With scalar-relativistic Hartree-Fock, we obtain for an isolated pair of neutral N and Cl atoms (lowest electronic state found, relative to the separate atoms) (remark: not checked against measurements) a potential energy of interaction with the atoms 0.1 Å apart of 8956.0 eV, a potential energy of interaction with the atoms 0.125 Å apart of 6300.6 eV, a potential energy of interaction with the atoms 0.15 Å apart of 4669.2 eV, a potential energy of interaction with the atoms 0.2 Å apart of 2812.8 eV, a potential energy of interaction with the atoms 0.25 Å apart of 1800.3 eV and a potential energy of interaction with the atoms 0.3 Å apart of 1197.1 eV.
Calculations on tricarbonyl(trimethylenemethane)ruthenium adsorbed on a full inhibitor layer of trimethoxy(propyl)silane (bound by Si(nPr)(OMe)3 + H* → SiC5H13O2* + CH4O; 2.0 per nm²), less one molecule per cell, on amorphous TiO2 with 4.1 OH per nm² (1.46 nm² cell) with rev-vdW-DF2//r²SCAN+rVV10 (remark: not checked against measurements; one patch of a glass that a learned potential made) yield a ΔE_ads for the molecularly adsorbed state (negative = stable) of -0.68 eV.
With PBE0-D3(BJ)//ωB97X-D3(BJ), we obtain for the reaction IrCl(PF₃)(g) → Ir(PF₃)(g) + Cl(g) (remark: not checked against measurements) a ΔE_diss(0 K) of 3.47 eV.
With optB88-vdW//rev-vdW-DF2, we obtain for the reaction cyclo[C(CH2CH3)CH2CH2CH2CH]* → cyclo[C(CH2CH3)CH2CH2CHCH]* + H* on Mo(110) (remark: not checked against measurements) a ΔE of reaction with adsorbates at infinite separation of -0.44 eV.